Relaxed structures from a DFT study of a free-standing (010) film of 6 cation layers cut from polar orthorhombic (Pca21) Hf0.5Zr0.5O2; polar axis c, Hf and Zr in alternate planes, 2×1 cell, bare, doped with 1 La for Hf and 1 interstitial H per 53 Å² cell

They can include metastable forms, forms that only their symmetry keeps from distorting, and reference structures, such as a clean host or a free molecule. Many lattices were held, and may come from another functional. Learned potentials proposed many of the starting structures, and made any amorphous part.

A film (1 H, 11 Hf, 1 La, 48 O and 12 Zr atoms), relaxed in r2SCAN+rVV10:
73
Lattice="10.1229 0 0 -0.0189 5.2481 0 0 0 30.1" pbc="T T F"
O 2.101 4.443 6.984
O 4.965 4.361 7.001
O 10.012 1.369 7.174
O 7.185 1.436 7.303
Zr 3.449 3.454 7.948
Hf 6.197 0.021 8.238
Hf 1.125 0.308 8.274
Zr 8.71 2.211 8.349
O 2.285 1.93 8.857
O 7.472 3.868 9.094
O 10.08 3.884 9.12
O 4.991 1.141 9.458
O 4.915 3.739 9.46
O 2.495 4.526 9.554
O 7.53 1.135 9.796
O 10.052 1.279 9.824
Hf 6.214 2.599 10.543
Hf 1.283 2.854 10.541
Zr 8.767 4.929 10.62
Zr 4.064 5.118 10.84
O 8.079 3.143 11.536
O 3.076 3.176 11.58
O 0.437 4.42 11.639
O 5.712 4.263 11.745
O 5.402 1.555 12.114
O 2.941 0.589 12.326
O 0.598 1.879 12.328
O 8.167 0.549 12.397
Hf 1.186 0.097 13.305
Zr 3.697 2.365 13.311
Zr 8.871 2.377 13.25
Hf 6.35 0.062 13.386
O 5.023 3.736 14.268
O 10.085 3.767 14.332
O 2.463 3.947 14.278
O 7.554 3.904 14.305
O 5.034 1.142 14.634
O 10.098 1.146 14.708
O 2.479 1.295 14.696
O 7.554 1.325 14.687
Hf 1.231 2.702 15.646
Hf 6.27 2.704 15.661
Zr 3.764 4.991 15.668
Zr 8.798 5.001 15.672
O 3.105 3.171 16.56
O 5.644 4.481 16.601
O 8.036 3.232 16.709
O 0.467 4.385 16.748
O 5.553 1.774 17.332
O 3.006 0.536 17.39
O 8.182 0.58 17.375
O 0.573 1.824 17.372
Zr 3.751 2.302 18.279
Hf 1.155 0.077 18.401
Hf 6.373 0.089 18.368
Zr 8.886 2.489 18.374
O 2.465 3.792 19.147
O 4.953 3.839 19.13
O 7.515 1.501 19.501
O 10.084 3.861 19.525
O 10.08 1.217 19.714
O 7.473 4.073 19.656
O 5.046 1.156 19.83
O 2.512 1.268 19.827
Hf 1.269 2.725 20.58
Zr 3.741 4.826 20.57
Zr 6.236 2.731 20.686
La 8.639 0.326 21.279
O 2.218 4.072 21.68
O 5.16 4.092 21.72
O 7.355 1.948 22.075
O 0.3 1.908 22.22
H 0.486 2.198 23.116

A film (1 H, 11 Hf, 1 La, 48 O and 12 Zr atoms), relaxed in r2SCAN+rVV10:
73
Lattice="10.1229 0 0 -0.0189 5.2481 0 0 0 30.1" pbc="T T F"
O 2.126 4.446 6.991
O 4.989 4.366 7.01
O 10.034 1.373 7.18
O 7.206 1.443 7.31
Zr 3.473 3.458 7.955
Hf 6.22 0.027 8.247
Hf 1.148 0.312 8.28
Zr 8.733 2.216 8.354
O 2.309 1.934 8.863
O 7.496 3.875 9.103
O 10.103 3.888 9.124
O 5.015 1.146 9.469
O 4.94 3.745 9.469
O 2.519 4.531 9.56
O 7.554 1.143 9.804
O 10.074 1.285 9.828
Hf 1.306 2.859 10.546
Hf 6.238 2.607 10.553
Zr 8.79 4.935 10.626
Zr 4.086 5.122 10.848
O 8.099 3.153 11.545
O 3.099 3.182 11.587
O 0.461 4.428 11.639
O 5.728 4.266 11.762
O 5.427 1.563 12.126
O 2.964 0.599 12.33
O 0.618 1.886 12.33
O 8.185 0.557 12.403
Hf 1.206 0.103 13.306
Zr 3.724 2.372 13.318
Zr 8.891 2.385 13.259
Hf 6.375 0.072 13.398
O 5.05 3.743 14.291
O 10.102 3.78 14.329
O 7.577 3.92 14.322
O 2.49 3.951 14.272
O 5.061 1.15 14.653
O 10.116 1.152 14.7
O 2.504 1.296 14.701
O 7.576 1.34 14.698
Hf 1.246 2.704 15.637
Hf 6.301 2.716 15.688
Zr 3.787 4.991 15.664
Zr 8.818 5.013 15.689
O 3.122 3.179 16.563
O 5.664 4.497 16.629
O 8.075 3.25 16.721
O 0.484 4.395 16.734
O 0.603 1.826 17.34
O 3.048 0.541 17.4
O 8.172 0.619 17.391
O 5.591 1.811 17.369
Zr 3.729 2.305 18.292
Hf 1.204 0.05 18.381
Hf 6.398 0.108 18.38
Zr 8.911 2.478 18.399
O 2.49 3.796 19.159
O 4.968 3.829 19.156
O 10.105 3.847 19.538
O 0.008 1.173 19.606
O 7.594 1.469 19.644
O 7.493 4.027 19.603
O 5.06 1.147 19.798
O 2.531 1.272 19.887
Zr 6.19 2.761 20.564
Zr 3.706 4.821 20.59
Hf 1.207 2.686 20.691
La 8.896 0.301 21.306
O 5.143 4.005 21.729
O 2.182 4.129 21.682
O 10.095 2.031 22.051
O 7.048 1.756 22.209
H 6.758 1.92 23.109

A film (1 H, 11 Hf, 1 La, 48 O and 12 Zr atoms), relaxed in r2SCAN+rVV10:
73
Lattice="10.1229 0 0 -0.0189 5.2481 0 0 0 29.7" pbc="T T F"
O 2.13 4.445 7.016
O 4.993 4.363 7.032
O 10.041 1.372 7.206
O 7.214 1.44 7.332
Zr 3.478 3.456 7.979
Hf 6.226 0.025 8.266
Hf 1.155 0.31 8.306
Zr 8.739 2.214 8.38
O 2.314 1.932 8.89
O -0.014 3.887 9.149
O 7.501 3.872 9.122
O 5.02 1.145 9.487
O 4.945 3.744 9.491
O 2.525 4.529 9.585
O 7.558 1.137 9.825
O 10.08 1.282 9.854
Hf 6.243 2.603 10.571
Hf 1.311 2.857 10.572
Zr 8.796 4.931 10.649
Zr 4.092 5.122 10.87
O 8.109 3.145 11.559
O 3.101 3.185 11.614
O 0.468 4.428 11.666
O 5.731 4.258 11.783
O 5.43 1.557 12.141
O 2.97 0.599 12.354
O 8.184 0.554 12.425
O 0.626 1.884 12.359
Hf 1.221 0.099 13.331
Zr 3.731 2.373 13.343
Zr 8.888 2.371 13.277
Hf 6.369 0.066 13.419
O 5.044 3.748 14.317
O 10.106 3.775 14.348
O 7.574 3.896 14.312
O 2.498 3.956 14.321
O -0.001 1.14 14.726
O 5.06 1.153 14.66
O 2.52 1.299 14.733
O 7.574 1.316 14.731
Hf 1.268 2.708 15.639
Hf 6.279 2.718 15.707
Zr 3.821 5.009 15.741
Zr 8.809 4.989 15.681
O 3.103 3.196 16.626
O 8.053 3.218 16.697
O 5.696 4.507 16.651
O 0.45 4.32 16.789
O 0.647 1.745 17.335
O 8.222 0.536 17.433
O 5.529 1.792 17.358
O 3.05 0.527 17.468
Zr 3.745 2.332 18.338
Zr 9.01 2.444 18.28
Hf 1.17 0.025 18.429
Hf 6.434 0.191 18.464
O 4.975 3.899 19.131
O 2.462 3.818 19.283
O 7.512 1.789 19.454
O 10.038 3.805 19.488
O 10.081 1.152 19.671
O 5.055 1.209 19.875
O 2.494 1.293 19.875
O 7.324 4.429 20.042
Zr 3.777 4.906 20.508
Hf 1.125 2.637 20.637
Zr 6.236 2.849 20.773
La 8.727 0.51 21.529
O 2.016 4.275 21.726
O 4.846 3.954 21.801
O 0.189 2.045 22.188
O 7.215 1.981 22.182
H 2.069 4.209 22.684

A film (1 H, 11 Hf, 1 La, 48 O and 12 Zr atoms), relaxed in r2SCAN+rVV10:
73
Lattice="10.1229 0 0 -0.0189 5.2481 0 0 0 29.3" pbc="T T F"
O 4.958 4.334 7.019
O 2.092 4.411 7.002
O 10.003 1.332 7.2
O 7.18 1.404 7.333
Zr 3.442 3.422 7.962
Hf 1.12 0.271 8.299
Hf 6.174 5.231 8.259
Zr 8.707 2.174 8.379
O 2.277 1.897 8.873
O 7.47 3.831 9.122
O 10.074 3.847 9.148
O 4.987 1.104 9.475
O 4.91 3.699 9.474
O 2.491 4.492 9.572
O 7.528 1.097 9.826
O 10.05 1.241 9.854
Hf 6.21 2.563 10.563
Hf 1.281 2.817 10.562
Zr 8.758 4.89 10.652
Zr 4.067 5.079 10.857
O 3.078 3.136 11.588
O 8.08 3.099 11.567
O 5.732 4.239 11.746
O 0.432 4.381 11.664
O 5.397 1.512 12.128
O 2.926 0.544 12.331
O 8.168 0.506 12.441
O 0.593 1.849 12.366
Hf 1.181 0.06 13.319
Zr 3.698 2.318 13.319
Zr 8.855 2.329 13.283
Hf 6.329 0.021 13.423
O 5.001 3.697 14.228
O 2.448 3.897 14.301
O 7.539 3.852 14.342
O 10.074 3.742 14.385
O 5.013 1.117 14.643
O 10.101 1.102 14.745
O 2.482 1.242 14.709
O 7.539 1.289 14.735
Hf 1.285 2.656 15.631
Hf 6.204 2.682 15.692
Zr 8.789 4.942 15.677
Zr 3.745 4.953 15.732
O 5.541 4.462 16.509
O 3.057 3.143 16.631
O 7.864 3.374 16.88
O 0.308 4.126 16.932
O 8.387 0.744 17.326
O 0.78 1.645 17.341
O 5.453 1.848 17.366
O 3.065 0.447 17.51
Zr 9.183 2.455 18.156
Zr 3.706 2.256 18.403
La 6.48 0.027 18.471
Hf 1.157 5.213 18.519
O 2.437 3.73 19.248
O 4.952 3.689 19.429
O 10.007 1.098 19.644
O 10.002 3.761 19.603
O 7.657 2.004 19.705
O 2.42 1.199 19.932
O 4.974 1.168 20.153
H 8.377 3.884 20.398
Zr 3.67 4.779 20.748
Hf 1.173 2.654 20.767
O 7.608 4.357 20.789
Hf 6.06 2.714 21.017
Zr 8.608 0.967 21.313
O 2.091 4.066 21.757
O 4.913 3.939 22.015
O 10.083 1.924 22.14
O 7.111 1.657 22.298

A film (1 H, 11 Hf, 1 La, 48 O and 12 Zr atoms), relaxed in r2SCAN+rVV10:
73
Lattice="10.1229 0 0 -0.0189 5.2481 0 0 0 29.1" pbc="T T F"
O 2.281 4.111 7.023
O 10.065 1.232 7.054
O 7.298 1.355 7.111
O 5.092 4.156 7.091
Hf 1.176 0.076 8.06
Hf 6.235 0.094 8.167
Zr 8.756 2.134 8.189
Zr 3.673 3.283 8.172
O 2.4 1.596 8.719
O 5.046 1.64 9.007
O 7.471 3.849 9.012
O 10.047 3.796 8.957
O 2.391 4.369 9.574
O 7.539 1.126 9.678
O 10.088 1.183 9.685
O 4.975 4.251 9.662
Zr 3.714 0.508 10.41
Hf 1.165 2.753 10.414
Hf 6.284 2.72 10.466
Zr 8.792 4.927 10.525
O 3.061 2.384 10.969
O 8.193 3.116 11.425
O 0.449 4.362 11.554
O 5.477 1.217 11.701
O 5.771 3.806 12.078
O 3.053 0.018 12.254
O 8.195 0.549 12.324
O 0.673 1.867 12.277
La 3.841 2.642 13.083
Zr 1.233 0.065 13.221
Zr 8.897 2.381 13.225
Hf 6.345 0.058 13.255
O -0.009 3.762 14.318
O 7.613 3.935 14.27
O 2.419 4.081 14.452
O 5.161 1.241 14.641
O 5.106 3.981 14.56
O 0.008 1.154 14.659
O 2.519 1.324 14.697
O 7.607 1.337 14.673
Hf 1.333 2.717 15.584
Hf 6.35 2.747 15.64
Zr 8.858 5.034 15.657
Zr 3.718 5.159 15.675
H 6.163 0.095 16.154
O 3.155 3.296 16.644
O 8.084 3.281 16.651
O 5.808 4.691 16.786
O 0.4 4.245 16.888
O 0.712 1.685 17.236
O 8.215 0.646 17.415
O 5.639 1.955 17.389
O 3.127 0.654 17.489
Zr 9.235 2.583 18.138
Zr 3.823 2.448 18.361
Hf 1.252 0.071 18.455
Hf 6.502 0.429 18.622
O 2.584 3.896 19.232
O 5.121 4.082 19.207
O 7.681 2.059 19.495
O 0.032 3.856 19.522
O 10.088 1.216 19.562
O 2.529 1.38 19.904
O 5.144 1.439 19.956
O 7.466 4.725 20.255
Zr 3.733 4.99 20.666
Hf 1.253 2.784 20.756
Hf 6.281 3.102 20.794
Zr 8.66 1.012 21.126
O 2.205 4.216 21.705
O 5.027 4.154 21.866
O 0.064 1.894 22.036
O 7.313 2.017 22.077

A film (1 H, 11 Hf, 1 La, 48 O and 12 Zr atoms), relaxed in r2SCAN+rVV10:
73
Lattice="10.1229 0 0 -0.0189 5.2481 0 0 0 29.1" pbc="T T F"
O 5.165 4.206 6.994
O 2.369 4.36 6.999
O 9.983 1.145 7.091
O 7.272 1.501 7.156
Hf 6.277 0.116 8.121
Hf 1.231 0.197 8.128
Zr 3.672 3.364 8.063
Zr 8.79 2.178 8.223
O 2.246 1.9 8.532
O -0.009 3.835 8.997
O 7.532 3.896 9.042
O 5.061 1.517 9.112
O 5.038 4.141 9.501
O 2.525 4.473 9.629
O 0.014 1.227 9.748
O 7.59 1.162 9.707
Hf 1.305 2.749 10.377
Hf 6.286 2.748 10.434
Zr 8.846 4.932 10.533
Zr 4.073 0.258 10.705
O 3.144 2.169 10.942
O 8.083 3.189 11.518
O 0.477 4.324 11.582
O 5.6 1.421 11.886
O 5.535 4.113 11.875
O 0.731 1.868 12.316
O 8.261 0.554 12.36
O 3.06 5.171 12.4
La 3.782 2.642 13.11
Zr 8.931 2.38 13.21
Zr 1.211 0.049 13.253
Hf 6.379 0.071 13.316
O 7.606 3.929 14.283
O 10.104 3.749 14.36
O 5.123 3.954 14.528
O 2.391 4.074 14.526
O 0.015 1.14 14.705
O 5.165 1.218 14.679
O 2.526 1.32 14.733
O 7.617 1.338 14.692
Hf 1.323 2.694 15.624
Hf 6.351 2.732 15.659
Zr 8.861 5.02 15.686
Zr 3.719 5.141 15.699
H 6.157 0.088 16.177
O 3.178 3.271 16.672
O 8.083 3.263 16.674
O 5.803 4.668 16.793
O 0.395 4.228 16.926
O 0.716 1.673 17.286
O 8.213 0.628 17.442
O 5.645 1.933 17.412
O 3.125 0.629 17.511
Zr 9.228 2.567 18.172
Zr 3.824 2.424 18.384
Hf 1.249 0.051 18.491
Hf 6.5 0.407 18.646
O 5.122 4.06 19.23
O 2.582 3.871 19.259
O 7.676 2.037 19.523
O 10.081 1.197 19.596
O 0.028 3.837 19.558
O 2.525 1.354 19.932
O 5.143 1.415 19.981
O 7.464 4.703 20.281
Zr 3.73 4.967 20.692
Hf 1.25 2.76 20.786
Hf 6.279 3.081 20.82
Zr 8.657 0.989 21.159
O 2.203 4.194 21.733
O 5.023 4.131 21.892
O 0.062 1.873 22.068
O 7.309 1.997 22.106

A film (1 H, 11 Hf, 1 La, 48 O and 12 Zr atoms), relaxed in r2SCAN+rVV10:
73
Lattice="10.1229 0 0 -0.0189 5.2481 0 0 0 29.2" pbc="T T F"
O 2.222 4.499 7.012
O 5.091 4.29 7.072
O 9.938 1.217 7.215
O 7.198 1.486 7.317
Zr 3.513 3.469 7.989
Hf 6.263 0.065 8.271
Hf 1.161 0.278 8.286
Zr 8.732 2.204 8.369
O 2.245 1.955 8.622
O 10.07 3.863 9.131
O 7.482 3.88 9.191
O 5.066 1.283 9.383
O 4.914 3.836 9.604
O 2.507 4.48 9.687
O 7.6 1.148 9.83
O 10.108 1.274 9.872
H 3.712 2.57 10.349
Hf 1.194 2.815 10.532
Hf 6.327 2.665 10.617
Zr 8.813 4.944 10.747
Zr 4.178 0.067 10.877
O 3.145 2.161 11.023
O 8.12 3.163 11.643
O 0.469 4.38 11.698
O 5.59 4.124 11.948
O 5.56 1.403 12.054
O 0.802 1.898 12.425
O 8.242 0.57 12.49
O 3.032 5.15 12.483
La 3.744 2.589 13.334
Zr 8.901 2.386 13.44
Zr 1.228 0.059 13.466
Hf 6.361 0.088 13.541
O 7.607 3.916 14.396
O -0.002 3.757 14.48
O 5.116 3.932 14.577
O 2.422 4.089 14.691
O 10.098 1.15 14.822
O 5.121 1.232 14.795
O 7.585 1.341 14.811
O 2.496 1.303 14.87
Hf 1.332 2.701 15.801
Zr 8.799 5.012 15.847
Hf 6.273 2.764 15.882
Zr 3.839 5.107 15.938
O 3.158 3.203 16.806
O 8.058 3.225 16.791
O 5.718 4.533 16.9
O 0.347 4.209 17.057
O 0.672 1.652 17.42
O 5.534 1.823 17.524
O 8.174 0.586 17.559
O 3.054 0.558 17.671
Zr 9.168 2.528 18.326
Hf 1.192 0.005 18.634
Hf 6.386 0.267 18.641
Zr 3.749 2.354 18.569
O 2.485 3.797 19.397
O 5.008 3.942 19.372
O 7.599 1.942 19.609
O 10.015 1.151 19.707
O 10.074 3.796 19.713
O 2.448 1.279 20.099
O 5.066 1.299 20.063
O 7.377 4.588 20.313
Zr 3.671 4.874 20.841
Hf 1.16 2.682 20.943
Hf 6.211 2.971 20.905
Zr 8.555 0.866 21.222
O 2.151 4.088 21.888
O 4.983 4.036 22.012
O 10.071 1.763 22.173
O 7.212 1.856 22.188

A film (1 H, 11 Hf, 1 La, 48 O and 12 Zr atoms), relaxed in r2SCAN+rVV10:
73
Lattice="10.1229 0 0 -0.0189 5.2481 0 0 0 29.1" pbc="T T F"
O 5.25 4.296 7.012
O 2.438 4.48 6.993
O 10.016 1.239 7.122
O 7.308 1.586 7.223
Zr 3.741 3.463 8.036
Hf 1.274 0.288 8.129
Hf 6.344 0.181 8.19
Zr 8.83 2.252 8.287
O 2.295 2.008 8.504
O 0.04 3.924 8.992
O 7.584 3.956 9.125
O 5.115 1.557 9.173
O 5.077 4.182 9.523
O 2.582 4.554 9.61
O 7.656 1.219 9.767
O 0.089 1.304 9.792
Hf 1.393 2.858 10.297
Hf 6.321 2.798 10.493
Zr 8.897 4.988 10.63
Zr 4.122 0.293 10.761
O 3.167 2.212 10.959
O 8.12 3.238 11.594
O 0.576 4.392 11.622
O 5.63 1.462 11.944
O 5.539 4.155 11.902
O 0.781 1.941 12.33
O 8.257 0.587 12.415
O 3.076 5.211 12.438
H 0.923 2.738 12.864
La 3.791 2.649 13.158
Zr 1.26 0.037 13.413
Hf 6.321 0.09 13.415
Zr 8.734 2.381 13.381
O 0.007 3.693 14.327
O 7.573 3.933 14.333
O 5.097 3.959 14.522
O 2.41 4.088 14.609
O 10.067 1.124 14.706
O 5.093 1.252 14.694
O 2.473 1.328 14.752
O 7.533 1.344 14.758
Hf 1.325 2.686 15.724
Hf 6.222 2.775 15.812
Zr 8.778 5.021 15.766
Zr 3.827 5.139 15.838
O 3.118 3.211 16.731
O 8.015 3.235 16.712
O 5.665 4.537 16.845
O 0.315 4.211 16.948
O 0.614 1.642 17.318
O 5.487 1.821 17.446
O 8.129 0.587 17.467
O 3.004 0.571 17.57
Zr 9.12 2.522 18.235
Hf 1.156 0.003 18.538
Zr 3.708 2.359 18.485
Hf 6.342 0.265 18.568
O 2.447 3.804 19.314
O 4.966 3.941 19.302
O 7.558 1.94 19.526
O 9.977 1.145 19.616
O 10.037 3.791 19.61
O 2.408 1.281 20.007
O 5.026 1.297 19.988
O 7.34 4.584 20.235
Hf 1.12 2.683 20.85
Hf 6.17 2.969 20.83
Zr 3.63 4.875 20.764
Zr 8.518 0.865 21.136
O 2.105 4.088 21.803
O 4.94 4.033 21.936
O 10.033 1.766 22.083
O 7.176 1.852 22.107

A film (1 H, 11 Hf, 1 La, 48 O and 12 Zr atoms), relaxed in r2SCAN+rVV10:
73
Lattice="10.1229 0 0 -0.0189 5.2481 0 0 0 29" pbc="T T F"
O 4.983 4.424 7.02
O 2.123 4.53 7.006
O 10.035 1.46 7.183
O 7.203 1.503 7.306
Zr 3.464 3.535 7.969
Hf 6.212 0.098 8.251
Hf 1.14 0.396 8.29
Zr 8.721 2.294 8.354
O 2.307 2.011 8.879
O 7.479 3.943 9.093
O 10.098 3.972 9.13
O 5.002 1.204 9.485
O 4.923 3.809 9.488
O 2.509 4.61 9.587
O 7.538 1.214 9.796
O 10.06 1.368 9.822
Hf 6.222 2.662 10.561
Hf 1.298 2.944 10.551
Zr 8.782 5.02 10.624
Zr 4.077 5.184 10.874
O 8.085 3.231 11.522
O 3.086 3.248 11.643
O 0.442 4.503 11.67
O 5.705 4.306 11.775
O 5.395 1.613 12.136
O 0.645 1.973 12.289
O 2.977 0.637 12.404
O 8.205 0.635 12.387
Hf 1.184 0.22 13.31
Zr 8.883 2.541 13.27
Hf 6.4 0.098 13.384
Zr 3.722 2.406 13.354
O 7.532 3.95 14.33
O 5.014 3.76 14.366
O 0.03 3.971 14.418
O 2.496 4.008 14.397
O 7.484 1.484 14.522
O 0.02 1.414 14.6
O 5.055 1.126 14.697
O 2.514 1.321 14.818
Hf 1.26 2.833 15.646
Zr 6.278 2.672 15.725
Zr 3.861 5.002 15.77
La 8.776 0.021 15.914
H 1.332 0.633 16.357
O 3.138 3.168 16.709
O 5.765 4.471 16.741
O 8.099 2.595 16.784
O 0.795 1.169 16.962
O 0.431 3.845 17.302
O 5.511 1.704 17.451
O 3.117 0.439 17.611
O 8.129 4.976 18.086
Zr 3.742 2.27 18.441
Hf 6.224 0.096 18.596
Zr 8.752 3.093 18.603
Hf 1.252 0.008 18.672
O 10.062 1.572 19.33
O 5.015 3.766 19.344
O 7.46 1.706 19.447
O 2.466 3.685 19.376
O 10.107 4.201 20.045
O 2.417 1.149 20.06
O 4.995 1.121 20.063
O 7.456 4.162 20.315
Zr 8.718 0.603 20.834
Hf 1.171 2.648 20.884
Zr 3.708 4.699 20.854
Hf 6.222 2.644 20.96
O 0.018 1.465 21.924
O 2.247 3.899 21.932
O 7.336 1.418 21.994
O 5.015 3.809 21.989

A film (1 H, 11 Hf, 1 La, 48 O and 12 Zr atoms), relaxed in r2SCAN+rVV10:
73
Lattice="10.1229 0 0 -0.0189 5.2481 0 0 0 28.9" pbc="T T F"
O 10.022 1.17 7.031
O 5.108 4.141 6.995
O 2.308 4.289 7.025
O 7.246 1.409 7.099
Hf 6.213 0.084 8.105
Hf 1.171 0.164 8.134
Zr 3.622 3.305 8.068
Zr 8.755 2.149 8.155
O 2.256 1.811 8.67
O 10.075 3.795 8.966
O 7.467 3.859 8.974
O 4.978 1.468 9.141
O 4.977 4.106 9.501
O 7.516 1.144 9.645
O 10.048 1.202 9.634
O 2.487 4.372 9.667
Hf 1.207 2.715 10.405
Hf 6.263 2.702 10.364
Zr 8.801 4.941 10.537
Zr 3.973 0.144 10.77
O 2.979 1.968 11.253
O 7.992 3.186 11.442
O 0.419 4.348 11.553
O 5.425 4.053 11.844
O 5.414 1.439 11.918
O 0.432 1.76 12.085
O 8.083 0.534 12.244
O 3.004 4.622 12.461
Zr 3.989 2.702 12.963
Hf 1.244 0.197 13.202
Zr 8.882 2.451 13.174
Hf 6.347 0.022 13.294
O 2.438 2.01 13.988
O 0.088 3.917 14.182
O 7.503 3.872 14.245
O 7.464 1.379 14.427
O 4.958 3.841 14.429
O 4.976 1.182 14.537
O 0.035 1.395 14.522
O 2.226 4.811 15.094
Hf 1.378 2.885 15.516
Zr 6.279 2.596 15.631
La 8.832 5.222 15.797
Zr 4.091 5.091 15.949
H 1.447 0.529 16.176
O 3.243 2.983 16.598
O 8.099 2.492 16.689
O 0.982 1.154 16.811
O 5.864 4.288 16.784
O 0.417 3.812 17.226
O 5.461 1.471 17.265
O 3.185 0.312 17.721
O 8.191 4.939 17.985
Zr 3.745 2.208 18.406
Zr 8.794 3.042 18.472
Hf 6.296 0.008 18.586
Hf 1.235 5.219 18.559
O 10.091 1.533 19.229
O 2.452 3.615 19.297
O 5.027 3.677 19.273
O 7.478 1.673 19.355
O 2.42 1.102 20.029
O 5.028 1.063 19.988
O -0.016 4.162 19.969
O 7.436 4.147 20.208
Zr 8.75 0.568 20.741
Hf 1.179 2.615 20.811
Zr 3.702 4.652 20.763
Hf 6.234 2.601 20.885
O 0.021 1.427 21.844
O 7.361 1.378 21.905
O 5.024 3.773 21.901
O 2.26 3.859 21.86
